Simulation summary

* PtRhF₆ (platinum rhodium fluoride) [C2, No. 5]: r²SCAN spin-orbit-corrected cohesive energy E_coh 3.51 eV/atom
* La₅Sn₃Cl (lanthanum tin chloride) [P6₃/mcm, No. 193]: r²SCAN elastic shear modulus 33.1 GPa, E-modulus 82.9 GPa, lateral contraction ratio ν 0.25, mass density 6.40 g/cm³, bulk modulus B 54.0 GPa, A^U 0.19
* CaCrGe₃ (calcium chromium germanide) [P6₃/mmc, No. 194]: r²SCAN R(450 nm) 54 %, R(550 nm) 55 %, R(633 nm) 54 %, R(650 nm) 55 %
* Ba₄PtCu₃ intermetallic [Pmm2, No. 25]: r²SCAN Ba 5d partial density of states at the Fermi level per eV per Ba atom 0.91, Pt 5d partial density of states at the Fermi level per eV per Pt atom 0.17, Cu 3d partial density of states at the Fermi level per eV per Cu atom 0.067
* Rb₃PO₄ [Pnma, No. 62]: r²SCAN zz component of the P electric-field-gradient tensor in its principal axis system -0.43 ×10²¹ V/m², phosphorus electric field gradient (EFG) asymmetry parameter 0.98
* Ti4AgZn5 [P4/mmm]: r²SCAN net magnetization 0.00 μB per atom
* CeCdPa2O8 [I-4m2]: r²SCAN occupation n_5d per Ce atom 1.3, mean energy of the filled cerium 5d states measured from the valence band edge -2.98 eV, occupation n_4f per Ce atom 0.9, mean energy of the filled cerium 4f states measured from the valence band edge -1.34 eV, occupation n_4d per Cd atom 10, mean energy of the filled cadmium 4d states measured from the valence band edge -6.27 eV
* YFe₄Zn intermetallic [F4̄3m, No. 216]: r²SCAN E_f 0.06 eV/atom
* InSc₄C₂S [P6̄m2, No. 187]: r²SCAN Sc 3d partial density of states at the Fermi level per eV per Sc atom 0.18, In 5s partial density of states at the Fermi level per eV per In atom 0.066, In 5p partial density of states at the Fermi level per eV per In atom 0.56, C 2p partial density of states at the Fermi level per eV per C atom 0.010, S 3p partial density of states at the Fermi level per eV per S atom 0.002
* Al₂Se₃ (aluminum selenide) [Cc, No. 9]: r2SCAN+rVV10 CBM effective mass 0.40 m0
* Ag₂PdS₂O₈ [P1̄, No. 2]: r²SCAN elastic modulus c45 1.8 GPa, elastic modulus c46 -1.4 GPa, elastic modulus c56 -2.8 GPa
* K₂AsOF₅ [I4mm, No. 107]: r²SCAN mean net atomic charge of K from Bader analysis 0.91 e, mean net atomic charge of As from Bader analysis 3.07 e, mean net atomic charge of O from Bader analysis -1.23 e, mean net atomic charge of F from Bader analysis -0.73 e